Formula; System; Functional; Remark; Transition-state destabilisation relative to the clean surface, both energies referenced to the gas (positive = less stable) [eV]
dissociation of adsorbed SiH3CH3 into adsorbed SiH2CH3 and H on the Cl-covered, Si-terminated CoSi2(111) surface (9.9 Cl nm⁻²); slab cell with a surface area of 1.12 nm²; RPBE//rev-vdW-DF2; "the layer has a lower arrangement that the search missed; the surface itself rearranges; the layer rearranges into a higher form than its reference, and a lower one may exist; may include a further rebuilding of the surface; it binds differently on the clean surface"; 2.80
the reaction SiH3CH3* → CH3* + SiH3* on Si-terminated NbSi2(10-12) precovered with 5.2 I per nm²; 1.53 nm² cell; rev-vdW-DF2; "this method missed its lab check on clean surfaces' barriers; the surface itself rearranges; the layer rearranges into a higher form than its reference, and a lower one may exist; a lower path, on which other bonds change too, may exist; the clean surface was searched harder than the layer; it binds differently on the clean surface"; 1.07
the reaction TiI* → Ti* + I* on Al-terminated Al3Ti(110) precovered with 10.7 C per nm²; 1.4 nm² cell; RPBE//rev-vdW-DF2; "the layer has a lower arrangement that the search missed; the surface itself rearranges; may include a further rebuilding of the surface"; -2.82
dissociation of adsorbed Si3H8 into adsorbed SiH3SiHSiH3 and H on the I-covered, Si-terminated Mo3Si(110) surface (5.9 I nm⁻²); slab cell with a surface area of 1.35 nm²; RPBE//rev-vdW-DF2; "the layer rearranges into a higher form than its reference, and a lower one may exist; it binds differently on the clean surface"; 2.76
reaction Rh(acac)(cod)* → Rh(cod)* + acac* on Rh(111) precovered with 4.5 C2H5 per nm²; 1.57 nm² cell, acac: acetylacetonate, cod: 1,5-cyclooctadiene; optB88-vdW//rev-vdW-DF2; "the same calculation in rev-vdW-DF2 missed its lab check on clean surfaces' barriers; the barrier may be too high, as the path starts above the reactants' lowest state; it binds differently on the clean surface; the clean surface's value is doubtful"; 3.01
decomposition of TaCl* to Ta* and Cl* on the (110) surface of Al3Ta, Al-terminated and precovered with 17.2 Al per nm²; slab cell with a surface area of 1.4 nm²; optB88-vdW//rev-vdW-DF2; "the same calculation in rev-vdW-DF2 missed its lab check on clean surfaces' barriers; a lower path, on which other bonds change too, may exist"; 0.11
the reaction Ir(CH2CHCHCH2)(Cp)* → Ir(CH2CHCCH2)(Cp)* + H* on Ir(211) precovered with 1.6 (Cp) per nm²; 1.82 nm² cell; rev-vdW-DF2; "this method missed its lab check on clean surfaces' barriers; the clean surface was searched harder than the layer; it binds differently on the clean surface"; 1.25
AlCl3* → AlCl2* + Cl* on F-precovered Al/Rh-terminated RhAl(110) (11.9 F/nm²); slab cell with a surface area of 1.01 nm²; r2SCAN+rVV10//rev-vdW-DF2; "the same calculation in rev-vdW-DF2 missed its lab check on clean surfaces' barriers; the surface itself rearranges; counts from the reactant's rearranged layer; may include a further rebuilding of the surface; it binds differently on the clean surface"; 0.25